First-principles data

With r2SCAN+rVV10//rev-vdW-DF2, we obtain for CH₃C(O)CC(CH₃)O* dissociation to CH₃CCC(CH₃)O* + O* over the Ru/Si-terminated CsCl-type RuSi(110) slab (remark: not checked against measurements) a reaction energy with each species adsorbed separately of -0.16 eV.
Calculations on 3C-SiC (space group F-43m) with 0.926% of the C atoms replaced by N (4.5×10²⁰ cm⁻³) (neutral dopants arranged periodically, fixed undoped r2SCAN cell, without spin-orbit interaction) with TASK on r2SCAN geometries (remark: the same calculation in HSE06 missed its lab check) yield an optical effective mass of the undoped host in the rigid-band approximation at the same electron concentration of 0.308 m₀ and a rigid-band unscreened plasma energy of the pristine host at equal electron density of 1.42 eV.
With LAK on r2SCAN geometries, we obtain for an O atom (bonded to 4 In; 3.57 Å from the defect) at an O vacancy holding one H (charge -1; as H on metal; the missing O was bonded to 1 In and 2 Zn; nearest metals Zn at 1.2 Å, In at 1.9 Å, Zn at 2.1 Å, Ga at 3.1 Å and Zn at 3.7 Å) in InGaZnO₄ (amorphous, low density, 5.53 g/cm³) (remark: such values missed their lab check; a learned potential made the glass; metals trap two of the electrons, and in HSE06 such forms are almost never as stable as charge +1; includes a lasting rearrangement of the glass) a C_Q(¹⁷O) of -3.21 MHz.
With harmonic transition-state theory on r2SCAN+rVV10//rev-vdW-DF2, we obtain for the dissociation step CH₃CH(a) → CH₃(a) + CH(a) on the Si-terminated C49-TiSi₂(021) slab (bulk cell with a < c < b) (remark: the same calculation in rev-vdW-DF2 missed its lab check on barriers) a log10(kf/s⁻¹) at 200 °C of -5.5, a log10(kf/s⁻¹) at 300 °C of -2.2, a log10(kf/s⁻¹) at 400 °C of 0.2 and a log10 of the backward rate constant in site⁻¹ s⁻¹ at 300 °C and unit coverages of -12.2.
With optB88-vdW//rev-vdW-DF2, we obtain for atomic H adsorbed on Mo(110) precovered with 2.3 PhEt per nm² (1.75 nm² cell, PhEt: ethylbenzene) (remark: the same calculation in rev-vdW-DF2 missed its lab check on clean surfaces; the clean surface's cell may differ in width) a coverage-induced change in adsorption energy from the clean surface (positive if weaker) of 0.03 eV.
Calculations on near-interface V_N in a SiO₂/Si₃N₄ stack (site in the amorphous Si₃N₄ film, 6.2 Å off interface 2, CN = 3 (Si)) with r²SCAN (remark: one site in one model; shallow levels aren't counted; a nearby site is lower; a lower state of another sort isn't counted) yield a most stable defect charge state with the Fermi energy at the amorphous Si₃N₄ valence-band edge of 1 e and a q(EF = E_CBM), a-Si₃N₄ of -3 e.
Calculations on a surface Zr atom (bonded to 8 O; 4.6 Å below the adsorbate-free surface's top heavy atom; one of 2 alike) beside reacted F2 (split into 2 × F (on Zr)) on clean (-111)-oriented monoclinic ZrO₂ surface (adsorbed at a surface density of 0.75 × 10¹⁴ per cm²) with HSE06 ΔSCF on r2SCAN+rVV10 geometries (remark: its lab check passed, but had no case like this; its calibration, in a metal, may not carry over; other products may be lower; less sure for a transition metal in a compound) yield a binding energy Eb of the zirconium 3d5/2 level with respect to the vacuum level of the surface without adsorbates (calibrated to one measured line) of 186.67 eV.
With ωB97M-V/SMD//B3LYP-D4 with no outer waters and a literature proton hydration energy, we obtain for the dissociation of aqueous [ZrCl(OH)₃(H₂O)₂] into H⁺ and [ZrCl(OH)₄(H₂O)]⁻ (remark: this method missed its lab check; the method's mean absolute error on like measurements is 4.1 log units) an acid ionization constant (pK_a) at 25 °C of 6.2 and a ΔG° of reaction at 25 °C of 35.4 kJ mol⁻¹.
With ωB97M-V/SMD//B3LYP-D4, we obtain for acid hydrolysis of the Ge–O bond in Ge(OH)₃-OSiH₃ (a cluster model of SiGe oxide) with aqueous H₃O⁺ (plus 3 explicit H2O, etchant conc. 1 M, proceeding associatively) (remark: this method missed its lab check; the change with temperature is unreliable; probably too high, as the hydronium must stay beside the bond) a ΔG‡(80 °C, largest rise from reactants or any earlier minimum) of 71.0 kJ mol⁻¹, a log10 k (Eyring, per bond, k in s⁻¹, 80 °C, 1 M etchant) of 2.4, a ΔG‡(160 °C, largest rise from reactants or any earlier minimum) of 87.6 kJ mol⁻¹ and a log10 k (Eyring, per bond, k in s⁻¹, 160 °C, 1 M etchant) of 2.4.
With ωB97M-V//ωB97X-D3(BJ), we obtain for the gas-phase dissociation CuO → Cu + O (remark: not checked against measurements) a bond dissociation energy at 0 K of 2.85 eV.
Calculations on a substitutional nitrogen impurity (N_O) in an amorphous oxide of Ga and Zn in the atomic ratio 1:1 (O site, d(O–Ga) = 1.92, 1.96 Å and d(O–Zn) = 2.00, 2.21 Å in the pristine structure) with DD-PBE0 (remark: a learned potential made the glass; not checked against measurements, and a related check on crystals missed; one site in one model) yield an energy change on filling the oxygen vacancy from ½N₂ (charge 0 before and -1 after, Fermi level at the conduction band edge, negative if favourable) of -1.83 eV and an energy change on filling the oxygen vacancy from ½N₂ (charge +2 before and -1 after, Fermi level at the conduction band edge, negative if favourable) of -3.70 eV.
Calculations on the gas-phase reaction Sn(NEtMe)4 + HF → SnF(NEtMe)3 + HNEtMe with ωB97M-V//PBE0-D3(BJ) (remark: not checked against measurements; the reactants first form a complex; the barrier from the reactants' complex may be much higher) yield a ΔH‡ (298 K), one step, relative to separated reactants of -54.8 kJ mol⁻¹, a single-step Gibbs energy of the transition state relative to separated reactants at 298 K and 1 bar of -5 kJ mol⁻¹, a single-step Gibbs energy of the transition state relative to separated reactants at 500 K and 1 bar of 29 kJ mol⁻¹ and a single-step Gibbs energy of the transition state relative to separated reactants at 700 K and 1 bar of 63 kJ mol⁻¹.